{"compound": "Ca2F9NaRb3", "space_group": "#164", "method": "r²SCAN", "electrons per atom (filled shells, Rb 4p)": 6.0, "band centre from the Fermi level (filled shells, Rb 4p) [eV]": -7.02, "electrons per atom (filled shells, F 2p)": 5.7, "band centre from the Fermi level (filled shells, F 2p) [eV]": -0.76}
{"compound": "C13H10N2O3", "space_group": "#2", "method": "r2SCAN+rVV10", "electrons per atom (filled shells, C 2p)": 2.7, "band centre from the valence band top (filled shells, C 2p) [eV]": -5.37, "electrons per atom (filled shells, H 1s)": 0.7, "band centre from the valence band top (filled shells, H 1s) [eV]": -6.63, "electrons per atom (filled shells, O 2p)": 4.3, "band centre from the valence band top (filled shells, O 2p) [eV]": -4.78}
{"compound": "Co2La2O3Se2", "space_group": "#139", "method": "r²SCAN", "electrons per atom (filled shells, La 5d)": 1.2, "band centre from the valence band top (filled shells, La 5d) [eV]": -3.56, "electrons per atom (filled shells, La 4f)": 0.2, "band centre from the valence band top (filled shells, La 4f) [eV]": -2.66, "electrons per atom (filled shells, Co 3d)": 7.4, "band centre from the valence band top (filled shells, Co 3d) [eV]": -2.55}
{"compound": "CoFe2", "space_group": "#63", "method": "r²SCAN", "electrons per atom (filled shells, Fe 3d)": 6.7, "band centre from the Fermi level (filled shells, Fe 3d) [eV]": -2.92, "electrons per atom (filled shells, Co 3d)": 7.8, "band centre from the Fermi level (filled shells, Co 3d) [eV]": -2.79}
{"compound": "La6Ga2ON", "space_group": "Fm-3m", "method": "r2SCAN+rVV10", "electrons per atom (filled shells, Ga 4p)": 2.2, "band centre from the Fermi level (filled shells, Ga 4p) [eV]": -1.20, "electrons per atom (filled shells, O 2p)": 4.7, "band centre from the Fermi level (filled shells, O 2p) [eV]": -5.42, "electrons per atom (filled shells, N 2p)": 3.8, "band centre from the Fermi level (filled shells, N 2p) [eV]": -3.24}
{"compound": "ZrNiZn5", "space_group": "P4/mmm", "method": "r²SCAN", "electrons per atom (filled shells, Zr 4d)": 4.0, "band centre from the Fermi level (filled shells, Zr 4d) [eV]": -1.77, "electrons per atom (filled shells, Ni 3d)": 9.1, "band centre from the Fermi level (filled shells, Ni 3d) [eV]": -1.78, "electrons per atom (filled shells, Zn 3d)": 10, "band centre from the Fermi level (filled shells, Zn 3d) [eV]": -7.12}
{"compound": "Ga2NbTi3", "space_group": "#164", "method": "r²SCAN", "electrons per atom (filled shells, Ti 3d)": 2.9, "band centre from the Fermi level (filled shells, Ti 3d) [eV]": -1.42, "electrons per atom (filled shells, Nb 4d)": 4.4, "band centre from the Fermi level (filled shells, Nb 4d) [eV]": -1.59, "electrons per atom (filled shells, Ga 4s)": 1.2, "band centre from the Fermi level (filled shells, Ga 4s) [eV]": -6.83}
{"compound": "NbMo2Cr", "space_group": "F-43m", "method": "r²SCAN", "electrons per atom (filled shells, Nb 4d)": 4.2, "band centre from the Fermi level (filled shells, Nb 4d) [eV]": -2.34, "electrons per atom (filled shells, Mo 4d)": 5.2, "band centre from the Fermi level (filled shells, Mo 4d) [eV]": -2.47, "electrons per atom (filled shells, Cr 3d)": 5.1, "band centre from the Fermi level (filled shells, Cr 3d) [eV]": -1.70}
{"compound": "SrYAgS3", "space_group": "P21/m", "method": "r²SCAN", "electrons per atom (filled shells, Ag 4d)": 9.8, "band centre from the valence band top (filled shells, Ag 4d) [eV]": -3.97, "electrons per atom (filled shells, Y 4d)": 1.8, "electrons per atom (filled shells, S 3p)": 5.0, "band centre from the valence band top (filled shells, S 3p) [eV]": -2.47}
{"compound": "Hf2Pt3", "space_group": "#139", "method": "r²SCAN", "electrons per atom (filled shells, Hf 5d)": 2.9, "band centre from the Fermi level (filled shells, Hf 5d) [eV]": -3.36, "electrons per atom (filled shells, Pt 5d)": 8.9, "band centre from the Fermi level (filled shells, Pt 5d) [eV]": -3.77}
{"compound": "Zr2NbS6", "space_group": "C2/m", "method": "r2SCAN+rVV10", "electrons per atom (filled shells, Zr 4d)": 2.7, "electrons per atom (filled shells, Nb 4d)": 3.8, "electrons per atom (filled shells, S 3p)": 4.5, "band centre from the Fermi level (filled shells, S 3p) [eV]": -3.52}
{"compound": "Li4V2OF7", "space_group": "Cm", "method": "r2SCAN+U", "electrons per atom (filled shells, V 3d)": 3.3, "band centre from the valence band top (filled shells, V 3d) [eV]": -2.04, "electrons per atom (filled shells, O 2p)": 5.1, "band centre from the valence band top (filled shells, O 2p) [eV]": -4.22, "electrons per atom (filled shells, F 2p)": 5.7, "band centre from the valence band top (filled shells, F 2p) [eV]": -6.61}
{"compound": "BaSr3Pu2N6", "space_group": "C2/m", "method": "r²SCAN", "electrons per atom (filled shells, Ba 5p)": 5.9, "band centre from the valence band top (filled shells, Ba 5p) [eV]": -12.63, "electrons per atom (filled shells, Pu 6d)": 1.9, "band centre from the valence band top (filled shells, Pu 6d) [eV]": -2.81, "electrons per atom (filled shells, Pu 5f)": 5.0, "band centre from the valence band top (filled shells, Pu 5f) [eV]": -1.36}
{"compound": "CaTiIrO6", "space_group": "P-31c", "method": "r²SCAN", "electrons per atom (filled shells, Ti 3d)": 1.9, "band centre from the valence band top (filled shells, Ti 3d) [eV]": -3.66, "electrons per atom (filled shells, Ir 5d)": 6.0, "band centre from the valence band top (filled shells, Ir 5d) [eV]": -5.01, "electrons per atom (filled shells, O 2p)": 4.9, "band centre from the valence band top (filled shells, O 2p) [eV]": -2.95}
{"compound": "CaCu2O4", "space_group": "#141", "method": "r²SCAN", "electrons per atom (filled shells, Cu 3d)": 9.0, "band centre from the valence band top (filled shells, Cu 3d) [eV]": -2.97, "electrons per atom (filled shells, O 2p)": 5.1, "band centre from the valence band top (filled shells, O 2p) [eV]": -2.78}
{"compound": "TiAl3", "space_group": "P63/mmc", "method": "r²SCAN", "electrons per atom (filled shells, Ti 3d)": 3.2, "band centre from the Fermi level (filled shells, Ti 3d) [eV]": -1.95, "electrons per atom (filled shells, Al 3p)": 2.2, "band centre from the Fermi level (filled shells, Al 3p) [eV]": -4.18}
{"compound": "Sc2ZnIn", "space_group": "P4/mmm", "method": "r²SCAN", "electrons per atom (filled shells, Sc 3d)": 2.0, "band centre from the Fermi level (filled shells, Sc 3d) [eV]": -1.61, "electrons per atom (filled shells, Zn 3d)": 9.9, "band centre from the Fermi level (filled shells, Zn 3d) [eV]": -7.35, "electrons per atom (filled shells, In 5s)": 1.2, "band centre from the Fermi level (filled shells, In 5s) [eV]": -6.02}
{"compound": "ClRhS", "space_group": "#156", "method": "r2SCAN+rVV10", "electrons per atom (filled shells, Rh 4d)": 7.8, "band centre from the valence band top (filled shells, Rh 4d) [eV]": -2.58, "electrons per atom (filled shells, S 3p)": 4.2, "band centre from the valence band top (filled shells, S 3p) [eV]": -3.75, "electrons per atom (filled shells, Cl 3p)": 5.4, "band centre from the valence band top (filled shells, Cl 3p) [eV]": -3.85}
{"compound": "Mg5Zr", "space_group": "P-1", "method": "r²SCAN", "electrons per atom (filled shells, Zr 4d)": 3.7, "band centre from the Fermi level (filled shells, Zr 4d) [eV]": -1.18}
{"compound": "Rb6OBr4", "space_group": "R-3c", "method": "r2SCAN+rVV10", "electrons per atom (filled shells, Rb 4p)": 6.0, "band centre from the valence band top (filled shells, Rb 4p) [eV]": -11.26, "electrons per atom (filled shells, O 2p)": 5.5, "band centre from the valence band top (filled shells, O 2p) [eV]": -0.06, "electrons per atom (filled shells, Br 4p)": 5.8, "band centre from the valence band top (filled shells, Br 4p) [eV]": -3.29}
{"compound": "BaTiS3", "space_group": "Cmc21", "method": "r²SCAN", "electrons per atom (filled shells, Ba 5p)": 6.0, "band centre from the valence band top (filled shells, Ba 5p) [eV]": -12.88, "electrons per atom (filled shells, Ti 3d)": 2.7, "electrons per atom (filled shells, S 3p)": 4.9, "band centre from the valence band top (filled shells, S 3p) [eV]": -2.51}
{"compound": "Co2Mn3NiO24P6", "space_group": "#1", "method": "r2SCAN+U", "electrons per atom (filled shells, P 3p)": 1.0, "band centre from the valence band top (filled shells, P 3p) [eV]": -5.66, "electrons per atom (filled shells, O 2p)": 5.0, "band centre from the valence band top (filled shells, O 2p) [eV]": -3.53}
{"compound": "ScZr5In2", "space_group": "Pbam", "method": "r²SCAN", "electrons per atom (filled shells, Sc 3d)": 1.8, "band centre from the Fermi level (filled shells, Sc 3d) [eV]": -1.25, "electrons per atom (filled shells, Zr 4d)": 3.1, "band centre from the Fermi level (filled shells, Zr 4d) [eV]": -1.36, "electrons per atom (filled shells, In 5s)": 1.1, "band centre from the Fermi level (filled shells, In 5s) [eV]": -6.24}
{"compound": "InNbS2", "space_group": "#187", "method": "r²SCAN", "electrons per atom (filled shells, In 5s)": 1.3, "band centre from the Fermi level (filled shells, In 5s) [eV]": -4.85, "electrons per atom (filled shells, In 5p)": 1.6, "electrons per atom (filled shells, Nb 4d)": 4.2, "electrons per atom (filled shells, S 3p)": 4.4, "band centre from the Fermi level (filled shells, S 3p) [eV]": -3.84}